Calculated properties

the gas-phase dissociative ionization e⁻ + Ru(EtCp) → Ru + EtCp⁺ + 2 e⁻ was studied in PBE0-D3(BJ)//ωB97X-D3(BJ) (remark: not checked against measurements; an atom's spin-orbit lowering may be too small; a ground state's spin is unsure), where its thermochemical threshold energy at 0 K equals 10.86 eV.
Within ωB97M-V//ωB97X-D3(BJ), the gas-phase dissociative electron attachment e⁻ + AlH3(NH3) → AlH2(NH3)⁻ (as loosely held pieces) + H (remark: not checked against measurements) is found to have a thermochemical threshold energy at 0 K of 3.40 eV.
Within r2SCAN-D4//ωB97X-D3(BJ), the gas-phase dissociative ionization e⁻ + Rh(NMe2) → Rh⁺ + NMe2 + 2 e⁻ (remark: not checked against measurements; an atom's spin-orbit lowering may be too small) is found to have a thermochemical threshold energy at 0 K of 9.95 eV.
the electron-induced cleavage of a free Co(CO)(NO)(PH3) molecule into neutral Co(NO)(PH3), the CO⁺ fragment ion and 2 outgoing electrons was studied in B2GP-PLYP-D3(BJ)//ωB97X-D3(BJ) (remark: not checked against measurements), where its thermochemical threshold energy at 0 K equals 15.65 eV.
Within PBE0-D3(BJ)//ωB97X-D3(BJ), gas-phase CO⁺ production via e⁻ + HOCO → CO⁺ + OH + 2e⁻ (parent molecule: hydroxyformyl radical) (remark: not checked against measurements) is found to have a thermochemical threshold energy at 0 K of 15.36 eV.
the appearance of F⁺ from gaseous SnF2I under electron impact (co-products: SnFI + 2 e⁻) was studied in CCSD(T)//ωB97X-D3(BJ) (remark: not checked against measurements), where its thermochemical threshold energy at 0 K equals 20.29 eV.
Within r2SCAN-D4//ωB97X-D3(BJ), the appearance of O⁺ from gaseous SO2Br under electron impact (co-products: SOBr + 2 e⁻) (remark: not checked against measurements) is found to have a thermochemical threshold energy at 0 K of 17.61 eV.
the dissociative attachment of a free electron to SnH2F (gas phase, products SnH2⁻ and F) was studied in CCSD(T)//ωB97X-D3(BJ) (remark: not checked against measurements), where its thermochemical threshold energy at 0 K equals 2.68 eV.
Within r2SCAN-D4//ωB97X-D3(BJ), the gas-phase dissociative ionization e⁻ + SbOBr3 → SbOBr2 + Br⁺ + 2 e⁻ (remark: not checked against measurements) is found to have a thermochemical threshold energy at 0 K of 13.99 eV.
the gas-phase dissociative ionization e⁻ + GeMe(NH2)2 → Ge(NH2)2 + CH3⁺ + 2 e⁻ was studied in PBE0-D3(BJ)//ωB97X-D3(BJ) (remark: not checked against measurements), where its thermochemical threshold energy at 0 K equals 11.09 eV.
the gas-phase ion-pair formation e⁻ + HF → F⁻ + H⁺ + e⁻ was studied in B2GP-PLYP-D3(BJ)//ωB97X-D3(BJ) (remark: not checked against measurements), where its thermochemical threshold energy at 0 K equals 15.90 eV.
Within r2SCAN-D4//ωB97X-D3(BJ), the gas-phase ion-pair formation e⁻ + GaH(OMe) → Ga(OMe)⁺ + H⁻ + e⁻ (remark: not checked against measurements) is found to have a thermochemical threshold energy at 0 K of 9.47 eV.